Relaxed structures from a DFT study of Al(CH3)2Cl adsorbed on Al/Sc-terminated Al3Sc(111) precovered with 16.4 Al per nm²

They can include metastable forms and reference structures, such as a clean host or a free molecule. Learned potentials proposed many of the starting structures, and made any amorphous part.

A slab (Al68C2ClH6Sc16), relaxed in rev-vdW-DF2 with the first 32 atoms held:
93
Lattice="11.5808 0 0 -5.7904 10.0292 0 0 0 27.5" pbc="T T F"
Sc 0 0 6
Al 2.895 0 6
Sc 5.79 0 6
Al 8.686 0 6
Al -1.448 2.507 6
Al 1.448 2.507 6
Al 4.343 2.507 6
Al 7.238 2.507 6
Sc -2.895 5.015 6
Al 0 5.015 6
Sc 2.895 5.015 6
Al 5.79 5.015 6
Al -4.343 7.522 6
Al -1.448 7.522 6
Al 1.448 7.522 6
Al 4.343 7.522 6
Al 1.448 0.836 8.364
Al 4.343 0.836 8.364
Al 7.238 0.836 8.364
Al 10.133 0.836 8.364
Sc 0 3.343 8.364
Al 2.895 3.343 8.364
Sc 5.79 3.343 8.364
Al 8.686 3.343 8.364
Al -1.448 5.85 8.364
Al 1.448 5.85 8.364
Al 4.343 5.85 8.364
Al 7.238 5.85 8.364
Sc -2.895 8.358 8.364
Al 0 8.358 8.364
Sc 2.895 8.358 8.364
Al 5.79 8.358 8.364
Al 5.777 1.692 10.72
Al -1.44 4.169 10.724
Al 1.411 4.181 10.726
Al 4.328 4.178 10.716
Al 7.229 4.175 10.696
Al -2.897 6.7 10.714
Al 2.882 6.708 10.719
Sc 5.796 6.687 10.73
Al -1.468 9.196 10.731
Al 1.445 9.197 10.706
Al -0.001 1.645 10.79
Sc 2.897 1.679 10.762
Sc 8.674 1.663 10.766
Sc -0.024 6.696 10.789
Al -4.364 9.218 10.782
Al 4.351 9.195 10.807
Sc 5.812 0.028 13.016
Sc 2.85 5.029 13.012
Sc 8.663 5.005 12.996
Al 1.428 2.529 13.145
Al 10.102 2.518 13.107
Al 7.209 2.554 13.132
Al 5.727 5.009 13.061
Al -4.268 7.537 13.091
Al 4.364 7.478 13.147
Al 1.468 7.571 13.07
Al 4.317 2.511 13.237
Al -0.006 5.019 13.211
Al -2.861 9.989 13.16
Al 2.891 10.022 13.216
Al -1.422 7.519 13.348
Sc -5.783 10.015 13.37
Al 2.056 1.092 15.507
Al -0.248 2.275 15.52
Al 8.913 3.446 15.477
Al 6.598 4.569 15.548
Al 4.226 5.604 15.518
Al -2.868 6.336 15.522
Al 1.691 6.465 15.493
Al 6.273 7.492 15.548
Al 1.307 9.162 15.46
Al 4.501 0.169 15.574
Al 1.928 3.823 15.568
Al 6.672 1.797 15.658
Al 3.805 8.259 15.699
Al 9.144 0.826 15.992
Al -0.502 4.962 16.021
Al 4.297 2.885 16.085
Al -0.699 7.634 16.185
Al 5.746 9.886 16.747
Al -3.217 8.735 16.786
H 2.396 2.119 18.855
Cl -3.059 8.656 19.064
Al 0.816 0.102 19.266
C 1.625 1.866 19.601
H 0.861 2.661 19.563
H 5.198 8.159 20.18
C 5.434 9.177 20.524
H 2.095 1.905 20.597
H 4.481 9.714 20.65
H 5.906 9.098 21.517

A slab (Al68C2ClH6Sc16), relaxed in rev-vdW-DF2 with the first 32 atoms held:
93
Lattice="11.5808 0 0 -5.7904 10.0292 0 0 0 27.5" pbc="T T F"
Sc 0 0 6
Al 2.895 0 6
Sc 5.79 0 6
Al 8.686 0 6
Al -1.448 2.507 6
Al 1.448 2.507 6
Al 4.343 2.507 6
Al 7.238 2.507 6
Sc -2.895 5.015 6
Al 0 5.015 6
Sc 2.895 5.015 6
Al 5.79 5.015 6
Al -4.343 7.522 6
Al -1.448 7.522 6
Al 1.448 7.522 6
Al 4.343 7.522 6
Al 1.448 0.836 8.364
Al 4.343 0.836 8.364
Al 7.238 0.836 8.364
Al 10.133 0.836 8.364
Sc 0 3.343 8.364
Al 2.895 3.343 8.364
Sc 5.79 3.343 8.364
Al 8.686 3.343 8.364
Al -1.448 5.85 8.364
Al 1.448 5.85 8.364
Al 4.343 5.85 8.364
Al 7.238 5.85 8.364
Sc -2.895 8.358 8.364
Al 0 8.358 8.364
Sc 2.895 8.358 8.364
Al 5.79 8.358 8.364
Al -0.003 1.693 10.71
Al 5.791 1.696 10.733
Al 1.428 4.174 10.731
Al 4.343 4.175 10.738
Sc -0.008 6.697 10.719
Al 2.894 6.684 10.721
Al -4.342 9.187 10.712
Al -1.459 9.195 10.694
Al 1.457 9.196 10.695
Al 4.33 9.195 10.732
Sc 2.902 1.676 10.77
Sc 8.681 1.672 10.776
Al -1.481 4.197 10.781
Al 7.245 4.189 10.812
Al -2.919 6.672 10.788
Sc 5.779 6.688 10.761
Sc 0.02 0.04 13.003
Al 1.482 7.507 13.041
Sc 0.02 9.992 12.988
Al 1.438 2.501 13.142
Al -0.002 5.043 13.103
Sc 2.866 5.006 13.052
Al -1.482 7.546 13.081
Al -2.872 9.996 13.071
Al -1.428 2.538 13.153
Al 7.225 2.459 13.2
Al 5.723 4.993 13.154
Al 4.373 7.547 13.181
Al -4.338 7.571 13.199
Al 2.895 10.008 13.209
Al 4.337 2.501 13.304
Sc 8.655 5.025 13.384
Al -1.431 9.422 15.403
Al 2.005 0.528 15.534
Al -0.367 1.544 15.493
Al 1.39 5.831 15.494
Al 6.447 6.263 15.534
Al 1.08 8.442 15.498
Al 6.627 1.02 15.633
Al 6.47 3.678 15.567
Al -0.722 4.182 15.636
Al -1.251 6.753 15.592
Al 5.766 8.803 15.607
Al 8.786 2.583 15.669
Al 1.844 3.205 15.728
Al 4.073 4.719 15.726
Al 3.634 7.257 15.806
Al 3.316 9.943 15.982
Al 4.242 2.069 16.18
Al -3.411 8.022 16.677
Al 8.541 5.062 16.761
H -0.093 6.711 18.788
Cl -3.23 8.209 18.942
Al -2.517 5.902 19.243
H -0.083 5.102 19.538
C -0.58 6.086 19.554
H 6.735 5.345 20.226
H -0.38 6.544 20.537
C 7.775 5.216 20.561
H 7.936 4.141 20.74
H 7.886 5.736 21.527

A slab (Al68C2ClH6Sc16), relaxed in rev-vdW-DF2 with the first 32 atoms held:
93
Lattice="11.5808 0 0 -5.7904 10.0292 0 0 0 27.5" pbc="T T F"
Sc 0 0 6
Al 2.895 0 6
Sc 5.79 0 6
Al 8.686 0 6
Al -1.448 2.507 6
Al 1.448 2.507 6
Al 4.343 2.507 6
Al 7.238 2.507 6
Sc -2.895 5.015 6
Al 0 5.015 6
Sc 2.895 5.015 6
Al 5.79 5.015 6
Al -4.343 7.522 6
Al -1.448 7.522 6
Al 1.448 7.522 6
Al 4.343 7.522 6
Al 1.448 0.836 8.364
Al 4.343 0.836 8.364
Al 7.238 0.836 8.364
Al 10.133 0.836 8.364
Sc 0 3.343 8.364
Al 2.895 3.343 8.364
Sc 5.79 3.343 8.364
Al 8.686 3.343 8.364
Al -1.448 5.85 8.364
Al 1.448 5.85 8.364
Al 4.343 5.85 8.364
Al 7.238 5.85 8.364
Sc -2.895 8.358 8.364
Al 0 8.358 8.364
Sc 2.895 8.358 8.364
Al 5.79 8.358 8.364
Al 0.003 1.684 10.718
Al 5.789 1.701 10.72
Sc 8.691 1.673 10.737
Al 1.429 4.178 10.738
Al 4.337 4.186 10.697
Al 2.874 6.706 10.719
Sc 5.78 6.687 10.733
Al -4.331 9.187 10.722
Al -1.477 9.196 10.726
Al 1.427 9.197 10.714
Al 4.327 9.194 10.701
Sc 2.88 1.68 10.782
Al -1.463 4.195 10.804
Al 7.262 4.181 10.788
Al -2.892 6.663 10.788
Sc -0.005 6.693 10.789
Sc 5.754 0.032 13.012
Sc 2.927 5.044 13.017
Sc 5.771 10.006 12.992
Al 8.625 0.013 13.055
Al -1.391 2.49 13.128
Al 4.363 2.559 13.07
Al 5.804 4.983 13.072
Al 7.213 7.523 13.093
Al 4.321 7.562 13.114
Al 2.893 0.008 13.216
Al 7.225 2.499 13.246
Al 0.067 5.018 13.19
Al 1.438 7.535 13.25
Al -1.457 7.56 13.191
Al 1.447 2.489 13.307
Sc -2.862 5.009 13.367
Al 4.283 4.149 15.433
Al 7.04 0.631 15.53
Al 4.527 1.516 15.522
Al 8.887 2.479 15.548
Al -3.087 7.341 15.531
Al 6.055 8.405 15.482
Al 3.7 9.582 15.524
Al -0.065 1.242 15.575
Al -0.474 3.818 15.635
Al 6.502 5.641 15.574
Al -0.974 8.973 15.577
Al 1.762 5.325 15.703
Al -0.688 6.376 15.683
Al 3.943 6.819 15.682
Al 2.336 0.022 15.993
Al 1.488 8 16.035
Al 2.073 2.72 16.076
Al 6.507 3.098 16.643
Al -2.752 4.918 16.752
H 5.771 6.582 18.712
Cl 6.206 3.149 18.908
Al 7.76 4.99 19.203
H 7.138 7.487 19.396
C 6.574 6.541 19.466
H 9.459 3.343 20.253
H 6.095 6.511 20.459
C 9.01 4.301 20.555
H -1.747 5.014 20.722
H 8.501 4.146 21.52

A slab (Al68C2ClH6Sc16), relaxed in rev-vdW-DF2 with the first 32 atoms held:
93
Lattice="11.5808 0 0 -5.7904 10.0292 0 0 0 27.5" pbc="T T F"
Sc 0 0 6
Al 2.895 0 6
Sc 5.79 0 6
Al 8.686 0 6
Al -1.448 2.507 6
Al 1.448 2.507 6
Al 4.343 2.507 6
Al 7.238 2.507 6
Sc -2.895 5.015 6
Al 0 5.015 6
Sc 2.895 5.015 6
Al 5.79 5.015 6
Al -4.343 7.522 6
Al -1.448 7.522 6
Al 1.448 7.522 6
Al 4.343 7.522 6
Al 1.448 0.836 8.364
Al 4.343 0.836 8.364
Al 7.238 0.836 8.364
Al 10.133 0.836 8.364
Sc 0 3.343 8.364
Al 2.895 3.343 8.364
Sc 5.79 3.343 8.364
Al 8.686 3.343 8.364
Al -1.448 5.85 8.364
Al 1.448 5.85 8.364
Al 4.343 5.85 8.364
Al 7.238 5.85 8.364
Sc -2.895 8.358 8.364
Al 0 8.358 8.364
Sc 2.895 8.358 8.364
Al 5.79 8.358 8.364
Al -0.006 1.681 10.708
Al 5.791 1.704 10.736
Sc 8.687 1.674 10.746
Al 1.422 4.178 10.732
Al 4.348 4.175 10.733
Sc -0.009 6.696 10.728
Al 2.893 6.688 10.723
Al -4.35 9.189 10.726
Al -1.464 9.198 10.708
Al 1.447 9.195 10.686
Al 4.334 9.184 10.735
Sc 2.893 1.669 10.778
Al -1.472 4.203 10.793
Al 7.259 4.196 10.792
Al -2.915 6.674 10.789
Sc 5.779 6.688 10.769
Sc -0.002 0.044 13.045
Sc 2.888 4.998 13.036
Al 1.48 7.498 13.039
Sc 0.029 10.02 12.992
Al -1.43 2.546 13.125
Al 1.425 2.519 13.105
Al 5.761 4.99 13.144
Al -1.489 7.58 13.092
Al 2.88 9.991 13.085
Al 4.356 2.517 13.226
Al 7.254 2.487 13.175
Al 0.007 5.035 13.181
Al -4.323 7.581 13.157
Al -2.87 10.02 13.172
Al 4.374 7.525 13.291
Sc -2.899 5.041 13.377
Al -0.114 1.683 15.431
Al 1.59 5.938 15.516
Al 6.704 6.296 15.522
Al 1.27 8.511 15.486
Al -1.283 9.422 15.456
Al 6.854 1.07 15.565
Al 2.103 3.326 15.561
Al 6.68 3.728 15.621
Al 4.294 4.872 15.616
Al -1.105 6.747 15.57
Al 6.012 8.809 15.585
Al 9.015 2.677 15.677
Al 3.598 10.01 15.678
Al 2.215 0.605 15.788
Al 4.469 2.141 16.022
Al -0.464 4.262 15.953
Al 3.82 7.373 16.1
Al -2.867 5.111 16.846
Al -3.207 7.992 16.772
Al 1.379 0.569 18.41
H 4.872 9.369 18.689
H 10.453 1.105 18.797
H 3.58 1.851 19
H 2.188 2.96 18.988
Cl -3.286 8.541 18.991
C 11.122 0.269 19.059
C 2.513 1.943 19.26
H 11.161 0.207 20.161
H 2.428 1.846 20.356

A slab (Al68C2ClH6Sc16), relaxed in rev-vdW-DF2 with the first 32 atoms held:
93
Lattice="11.5808 0 0 -5.7904 10.0292 0 0 0 27.5" pbc="T T F"
Sc 0 0 6
Al 2.895 0 6
Sc 5.79 0 6
Al 8.686 0 6
Al -1.448 2.507 6
Al 1.448 2.507 6
Al 4.343 2.507 6
Al 7.238 2.507 6
Sc -2.895 5.015 6
Al 0 5.015 6
Sc 2.895 5.015 6
Al 5.79 5.015 6
Al -4.343 7.522 6
Al -1.448 7.522 6
Al 1.448 7.522 6
Al 4.343 7.522 6
Al 1.448 0.836 8.364
Al 4.343 0.836 8.364
Al 7.238 0.836 8.364
Al 10.133 0.836 8.364
Sc 0 3.343 8.364
Al 2.895 3.343 8.364
Sc 5.79 3.343 8.364
Al 8.686 3.343 8.364
Al -1.448 5.85 8.364
Al 1.448 5.85 8.364
Al 4.343 5.85 8.364
Al 7.238 5.85 8.364
Sc -2.895 8.358 8.364
Al 0 8.358 8.364
Sc 2.895 8.358 8.364
Al 5.79 8.358 8.364
Al -0.005 1.693 10.73
Al 5.795 1.701 10.735
Al 1.427 4.174 10.728
Al 4.346 4.175 10.738
Sc -0.013 6.695 10.719
Al 2.892 6.686 10.724
Al -4.351 9.188 10.719
Al -1.455 9.197 10.696
Al 1.455 9.198 10.707
Al 4.335 9.195 10.737
Sc 2.898 1.674 10.756
Sc 8.694 1.676 10.77
Al -1.478 4.199 10.774
Al 7.247 4.193 10.79
Al -2.92 6.681 10.793
Sc 5.777 6.691 10.769
Sc -0.002 0.031 13.034
Sc 2.869 5.003 13.048
Al 1.464 7.503 13.041
Sc -0.002 10.007 13.012
Al 1.431 2.498 13.137
Al 7.236 2.474 13.126
Al -0.003 5.038 13.088
Al -1.487 7.547 13.103
Al -2.882 9.976 13.06
Al 4.328 2.513 13.232
Al 10.118 2.529 13.195
Al 5.73 4.992 13.153
Al 4.347 7.548 13.183
Al -4.357 7.56 13.234
Al 2.867 10.014 13.193
Sc 8.651 5.033 13.377
Al 2.024 0.497 15.493
Al 6.839 0.996 15.49
Al -0.332 1.539 15.523
Al 6.686 3.628 15.497
Al -0.767 4.141 15.546
Al 1.409 5.771 15.516
Al 1.135 8.398 15.505
Al -1.368 9.393 15.464
Al 4.197 4.618 15.641
Al 6.468 6.196 15.613
Al -1.184 6.724 15.623
Al 5.845 8.733 15.608
Al 1.919 3.167 15.707
Al 3.684 7.162 15.825
Al 3.431 9.847 15.902
Al 4.37 2 16.042
Al 8.895 2.485 16.382
Al -3.341 7.985 16.717
Al 8.601 5.119 16.8
Al 4.57 0.263 18.3
H 0.492 8.325 18.545
H 1.3 9.898 18.764
H 2.933 2.221 18.943
Cl -2.988 8.754 18.864
C 0.373 9.337 18.965
H 4.625 2.732 19.158
C 3.932 1.881 19.255
H 0.274 9.234 20.059
H 3.876 1.62 20.328
